CaAl$_2$ON$_2$ in Cmc2$_1$, no. 36 / HSE06 hybrid DFT / total magnetic moment per atom 0.00 μB per atom
Sr$_2$BiScO$_6$ in P2$_1$/c, no. 14 / DD-RSH-CAM with spin-orbit coupling / calculated electronic band gap 5.01 eV
chalcopyrite ZnGeP2 in I-42d / r2SCAN meta-GGA / electronic contribution to the dielectric constant from r2SCAN 10.56 [experiment: electronic permittivity 10.07 (chalcopyrite)]
NaSc7N7 in P4/mmm / DFT (PBEsol) / V/N 12.2 Å^3/atom
Ag2ZrCl6 in P42/mnm / HSE06 hybrid DFT / calculated electronic band gap 3.22 eV
Ta$_4$Mo$_2$Re$_2$O$_{23}$ in R32, no. 155 / HSE06 hybrid DFT / calculated electronic band gap 2.42 eV
Ba3Au2 in R-3 / r2SCAN meta-GGA / E$_f$ -0.66 eV per atom
MnFe$_4$Ga in P$\bar{1}$, no. 2, (021) face / r2SCAN meta-GGA / workfunction 4.58 eV
PuV2O7 in Pa-3, (100) surface, on: anion / r2SCAN meta-GGA / ΔE_H* (anion site) -0.82 eV
Ag$_3$Hg$_2$Al$_3$Te$_8$ in P$\bar{4}$, no. 81 / r²SCAN+rVV10 / shear modulus 16 GPa / Young's modulus of elasticity 42 GPa
La$_4$CuSb$_4$ in P$\bar{4}$3m, no. 215, compare: mixture / RPBE against the same mixture relaxed again / RPBE reaction energy for formation from the competing phases 30 meV per atom
ditantalum boride in I4/mcm, no. 140 / r2SCAN meta-GGA / E$_f$ -0.59 eV per atom